Simulation summary

1. GaTaO<sub>4</sub> (I4<sub>1</sub>md), W<sub>Ta</sub> defect, on 1 of 8 sublattice sites: r²SCAN net spin moment of the cell 1 μB
2. Ba<sub>2</sub>LaTaO<sub>6</sub> (C2/m), As<sub>O</sub> defect (4-fold site), on 1 of 24 sublattice sites: HLE16 net spin moment of the cell 1.035 μB, largest spin moment on one atom 0.404 μB
3. K2Na2SSe (P4mm), neutral H interstitial, 24-atom cell: GGA-PBEsol net spin moment of the cell 1 μB, largest spin moment on one atom 0.280 μB
4. Ta2O5 (Pmmn), Ge substituting for O (site 1 of 3), 10% Ge: HLE17 (remark: doubtful: the moment doesn't fit the electron count, so bands are partly filled on this k-mesh) net spin moment of the cell 0.857 μB, largest spin moment on one atom 0.263 μB
5. pyrochlore Y<sub>2</sub>Mo<sub>2</sub>O<sub>7</sub>, In<sub>Mo</sub> defect, on 1 of 8 sublattice sites: HISS net spin moment of the cell 13 μB, largest spin moment on one atom 1.355 μB
6. Tl<sub>4</sub>ZrS<sub>4</sub> (C2/m), Zn<sub>Tl</sub> defect (4-fold site), on 1 of 12 sublattice sites: LDA (remark: doubtful: the k-mesh, or the interpolation on it, may be too coarse) net spin moment of the cell 0.463 μB, largest spin moment on one atom 0.094 μB
7. α-Ga<sub>2</sub>O<sub>3</sub>, Ti<sub>Ga</sub> defect, on 1 of 16 sublattice sites: r2SCAN+rVV10 (remark: doubtful: the run may have ended in a false, metastable or unconverged electronic or spin state) net spin moment of the cell 0.926 μB, largest spin moment on one atom 0.695 μB
8. W<sub>4</sub>STe<sub>7</sub> (Pm), As<sub>Te</sub> defect (site 6 of 7), on 1 of 14 sublattice sites: LDA (remark: doubtful) net spin moment of the cell 0.000 μB, largest spin moment on one atom 0.000 μB
9. monoclinic ZrO<sub>2</sub>, Ru<sub>Zr</sub> defect, doped with 12.5% ruthenium: BLYP net spin moment of the cell 2 μB, largest spin moment on one atom 1.400 μB
10. Ca3SbBr3 (Pm-3m), neutral Br vacancy, 28-atom cell: GGA-PBEsol net spin moment of the cell 1 μB, largest spin moment on one atom 0.049 μB
11. Li<sub>3</sub>CuCl<sub>4</sub> (R3m), O<sub>Cl</sub> defect (site 4 of 4), on 1 of 16 sublattice sites: PBEsol+SOC net spin moment of the cell 0.990 μB, largest spin moment on one atom 0.302 μB, largest orbital moment on one atom, in size 0.135 μB
12. CsVMo2O8 (P-3), W substituting for Mo, 1 in 6: r2SCAN0 net spin moment of the cell 6 μB, largest spin moment on one atom 1.822 μB